First-principles data

Q: What does HSE06 give for the (10-10) face of magnesium zinc tin fluoride MgZnSnF₆ in P312 (top layer SnF₂, then Mg, from the bulk band edges)?
A: The electron affinity is 2.0 eV.

Task: estimate the HSE06 result for a (100)-oriented SnSi₂O₆ surface in C2/c (top layer 2 O, then Si, from the bulk band edges).
Answer: electron affinity 4.4 eV

Q: What does HSE06 give for a (11-1)-oriented C₆H₈CdN₁₀O₄ surface in C2/c (top layer H (out of NH), then H (out of CH), N (out of ON), Cd, O (out of ON), C (out of CH), CO, N (out of NH) and NH₂, from the bulk band edges)?
A: The electron affinity is 1.5 eV.

Q: What does HSE06 give for the (001) face of lanthanum copper manganese sulfide La₄Cu₆MnS₁₀ in P-1 (top layer a half-occupied layer of S, then Cu, from the bulk band edges)?
A: The electron affinity is 3.2 eV.

Task: estimate the HSE06 result for a (11-1)-oriented K₃SmAs₂S₈ surface in C2/c (top layer a half-occupied layer of K, then a half-occupied layer of K, a half-occupied layer of K and 3 S, from the bulk band edges) (remark: 4f levels left out).
Answer: electron affinity 2.2 eV

Task: estimate the HSE06 result for the (001) face of lanthanum zinc oxide La₂Zn₂O₅ in Pnma (top layer 2 O, then 2 O, O and Zn, from the bulk band edges).
Answer: electron affinity 1.8 eV

Task: estimate the HSE06 result for the (110) surface of Cd3BeS4 in I-42m (ending in S over 2 Cd, from the bulk band edges).
Answer: electron affinity 3.9 eV

Task: estimate the r2SCAN result for the (010) surface of CrThS3 in Pnma (ending in half a plane of Cr over S, from the bulk band edges).
Answer: electron affinity 4.6 eV

Q: What does r2SCAN give for a (010)-oriented Ga₂Ge₂O₇ surface in P2₁/c (top layer O, then O and Ga, from the bulk band edges)?
A: The electron affinity is 4.9 eV.

Q: What does r²SCAN+rVV10 give for the (10-1) face of cesium gallium antimonide Cs₆GaSb₃ in P2₁/m (top layer Cs, then Cs and Ga, from the bulk band edges)?
A: The electron affinity is 1.3 eV.

Task: estimate the HSE06 result for a (001)-oriented ordered Ba₀.₂₅Sr₀.₂₅Ca₀.₅S surface in Imma (top layer S, then SrCa, from the bulk band edges).
Answer: electron affinity 2.2 eV

Q: What does r2SCAN give for a (100)-oriented β-tin(II) tetraborate surface (top layer SnO, then B, from the bulk band edges)?
A: The electron affinity is 1.2 eV.

Q: What does r2SCAN give for the (001) face of aluminium nitride (AlN) in P4₂/mnm (top layer AlN, then AlN, from the bulk band edges)?
A: The electron affinity is 1.6 eV.
Experiment gives AlN (wurtzite, P63mc) an electron affinity of 1.9 eV (298 K).

Task: estimate the r2SCAN result for the (001) surface of Sr2GdSbO6 in P21/c (ending in 2 O over GdSb, from the bulk band edges).
Answer: electron affinity 1.1 eV

Task: estimate the HSE06 result for the (100) face of lanthanum gallium oxide La₄Ga₆O₁₅ in Ima2 (top layer a half-occupied layer of O, then GaO₂, from the bulk band edges).
Answer: electron affinity 1.9 eV

Task: estimate the r2SCAN result for a (101)-oriented CuGaSeS surface in I2₁2₁2₁ (top layer Cu, then S, from the bulk band edges).
Answer: electron affinity 4.2 eV

Task: estimate the r2SCAN result for a (30-1)-oriented ordered CuBSe₀.₅S₁.₅ surface in C2 (top layer S, then Cu, from the bulk band edges).
Answer: electron affinity 3.5 eV

Task: estimate the HSE06 result for a (011)-oriented NaGe₃P₃ surface in Pmc2₁ (top layer Na, then P, from the bulk band edges).
Answer: electron affinity 3.1 eV

Q: What does HSE06 give for the (100) face of neodymium mercury oxide Nd₂HgO₄ in C2/m (top layer O, then O and NdHg, from the bulk band edges) (remark: 4f levels left out)?
A: The electron affinity is 3.1 eV.

Task: estimate the r²SCAN+rVV10 result for a (11-20)-oriented Te₂Se surface in R3m (top layer Te₂Se, then Te₂Se, from the bulk band edges).
Answer: electron affinity 4.5 eV

Task: estimate the HSE06 result for a (101)-oriented Cu₂MgGeTe₄ surface in I-42m (top layer a half-occupied layer of Mg, then Te, from the bulk band edges).
Answer: electron affinity 4.6 eV

Q: What does HSE06 give for the (001) surface of Sr4(CN2)N2 in Pnma (ending in Sr over Sr and N, from the bulk band edges)?
A: The electron affinity is 0.1 eV.

Task: estimate the HSE06 result for the (101) face of thallium silver sulfide TlAgS in Pnma (top layer Ag, then Tl₂S, from the bulk band edges).
Answer: electron affinity 3.5 eV

Q: What does r²SCAN+rVV10 give for the (102) face of copper mercury aluminum selenide CuHg₂AlSe₄ in I-4 (top layer Se, then CuHg₂AlSe₂, from the bulk band edges)?
A: The electron affinity is 5.1 eV.

Task: estimate the r²SCAN+rVV10 result for the (100) face of barium aluminum selenide BaAl₂Se₄ in P4/nbm (top layer 2 Se, then BaAl₂, from the bulk band edges).
Answer: electron affinity 2.9 eV

Q: What does HSE06 give for the (100) surface of Mg3ZnO4 in Pm-3m (ending in MgZnO2 over Mg2O2, from the bulk band edges)?
A: The electron affinity is 1.2 eV.

Q: What does HSE06 give for the (010) face of calcium vanadium nitride Ca₃VN₃ in Cmcm (top layer 3 Ca, then 3 N, from the bulk band edges)?
A: The electron affinity is 0.8 eV.

Q: What does HSE06 give for the (01-12) face of silver cobalt fluoride AgCoF₃ in R-3c (top layer F, then Co, from the bulk band edges)?
A: The electron affinity is 3.6 eV.

Task: estimate the HSE06 result for the (100) face of thallium monofluoride (TlF) in Pbcm (top layer Tl, then F, from the bulk band edges).
Answer: electron affinity 2.4 eV

Q: What does r2SCAN give for the (11-20) face of disodium hexafluorotitanate (Na₂TiF₆) in P321 (top layer Na, then Na₂F₄, from the bulk band edges)?
A: The electron affinity is 3.0 eV.

Q: What does r²SCAN+rVV10 give for the (110) surface of chalcopyrite ZnSnAs2 in I-42d (ending in As over ZnSn, from the bulk band edges)?
A: The electron affinity is 4.7 eV.

Q: What does HSE06 give for the (111) face of nickel oxide Ni₃O₄ in Cmmm (top layer O, then O and 2 Ni, from the bulk band edges)?
A: The electron affinity is 5.1 eV.